DFT results

r²SCAN+rVV10 gives the band of the Si-O stretch of OH bonded to Si (mixed with the motion of the slab's own bonds; the 2nd highest in wavenumber of 3 such; 2 modes per cell) at the reacting site after the step O-H* + HfCl4 → O-HfCl3* + HCl on a-SiO2 (4.1 OH/nm²) (cell area 1.5 nm²) (remark: such values missed their lab check in r2SCAN+rVV10; one small patch, and a learned potential made the glass; the product may have lower forms) a harmonic wavenumber (intensity-weighted mean) of 973 cm-1 and a harmonic wavenumber with D in place of H of 958 cm-1.